First-principles data

Formula  Symmetry  System  Functional  off-center displacement of Al (charge state +2) [Å]
cubic scandium sesquioxide  Ia$\bar{3}$, cubic  Al-for-Sc substitution, substitutional site 8a, coordination number 6 with O ligands, mean bond length at the site 2.12 Å  DD-RSH-CAM  0.20